clean Mo(110) surface, surface Mo atom (bonded to H and 10 Mo, and to C of the adsorbate; 0.1 Å above the adsorbate-free surface's top heavy atom; one of 2 alike) beside reacted SiH2(NEt2)2 (split into C8H21N2Si (on Mo) and H (on Mo)), coverage 0.65 per nm² by r2SCAN ΔSCF on r2SCAN+rVV10 geometries (remark: its lab check passed, but had no case like this; other products may be lower) -> Mo 3d5/2 core-level binding energy (CLBE, Fermi-level reference, aligned to one measured peak) 227.82 eV, E$_B$(Mo 3d5/2) − E$_B$(substrate Mo 3d5/2) -0.08 eV, initial-state component of the Mo 3d5/2 binding energy shift with respect to the substrate line 0.03 eV, final-state relaxation term in BE(Mo 3d5/2) − BE(substrate Mo 3d5/2) -0.11 eV
bare Co(0001), Mo atom (in C5MoO5; bonded to 5 C, and to 3 Co of the surface) of the adsorbed product of the step Mo(CO)6 → Mo(CO)5* + CO*, coverage 1.19 per nm² by RPBE ΔSCF on r2SCAN+rVV10 geometries (remark: its lab check passed, but had no case like this; its calibration, in a metal, may not carry over; the product may have lower forms; less sure for a transition metal in a compound) -> Mo 3d5/2 core-level binding energy (CLBE, Fermi-level reference, aligned to one measured peak) 227.67 eV
bare Cu(111), Mo atom (in Cl3Mo; bonded to 3 Cl, and to 4 Cu of the surface) of the adsorbed product of the step MoCl4* → MoCl3* + Cl* (earlier: MoCl5 dissociates at its bond to Cl), coverage 1.14 per nm² by RPBE ΔSCF on r2SCAN+rVV10 geometries (remark: its lab check passed, but had no case like this; its calibration, in a metal, may not carry over; the product may have lower forms; about the mean of a spin-split line; less sure for a transition metal in a compound) -> Mo 3d5/2 core-level binding energy (CLBE, Fermi-level reference, aligned to one measured peak) 227.99 eV
OH/H-terminated Ge(100)-(2×1) (one of each per dimer, all OH on the same side of the dimer row), Mo atom (bonded to 2 O and 2 Cl, and to O of the surface) of intact adsorbed MoO2Cl2, coverage 0.78 per nm² by HSE06 ΔSCF on r2SCAN+rVV10 geometries (remark: its lab check passed, but had no case like this; its calibration, in a metal, may not carry over; less sure, as electrons probably drifted into a level that the hole pulls down; functionals disagree widely; less sure for a transition metal in a compound) -> BE(Mo 3d5/2) relative to E$_{vac}$ of the surface prior to adsorption (single-line experimental calibration) 236.98 eV
AlN(10$\bar{1}$0) with one OH adsorbed at each top-layer Al site and one H at each top-layer N site, Mo atom (bonded to 2 O and 2 Cl, and to 2 O of the surface) of intact adsorbed MoO2Cl2, coverage 1.08 per nm² by r2SCAN ΔSCF on r2SCAN+rVV10 geometries (remark: its lab check passed, but had no case like this; the surface is metastable, as it has a lower form; its calibration, in a metal, may not carry over; less sure, as electrons probably drifted into a level that the hole pulls down; functionals disagree widely; less sure for a transition metal in a compound) -> BE(Mo 3d5/2) relative to E$_{vac}$ of the surface prior to adsorption (single-line experimental calibration) 237.37 eV
amorphous Al$_2$O$_3$ layer between (110)-oriented molybdenum electrodes with an additional 6.2 oxygen atoms per square nanometre, Mo atom (bonded to 1 C at 2.18 Å, 1 O at 2.47 Å and 6 Mo at 2.54 to 3.19 Å; bonded to the added C; in the electrode's outer plane) at interstitial C (in the electrode's outer plane) in a stack by LAK ΔSCF on r2SCAN geometries (remark: atoms' shifts narrowly missed their lab check; one small model of the interface; the stack has a lower, rebuilt form; includes a wider rearrangement of the stack) -> Mo 3d5/2 XPS peak position in binding energy (E$_F$ = 0, calibrated to one measured peak) 228.07 eV, ΔE$_B$(Mo 3d) relative to the electrode-interior average without the defect -0.05 eV
α-cristobalite SiO2(101) with 4.9 single silanols per nm², Mo atom (in C10H26MoN3O; bonded to 3 N and O, and to O of the surface) of the adsorbed product of the step O-Mo(NtBu)2(NMe2)* + H2O → O-Mo(NtBu)(NHtBu)(NMe2)(OH)* (earlier: Mo(NtBu)2(NMe2)2 binds at O-H and loses NMe2 as HNMe2), coverage 0.61 per nm² by PBEsol ΔSCF on r2SCAN+rVV10 geometries (remark: its lab check passed, but had no case like this; its calibration, in a metal, may not carry over; the product may have lower forms; functionals disagree widely; less sure for a transition metal in a compound) -> BE(Mo 3d5/2) relative to E$_{vac}$ of the surface prior to adsorption (single-line experimental calibration) 236.46 eV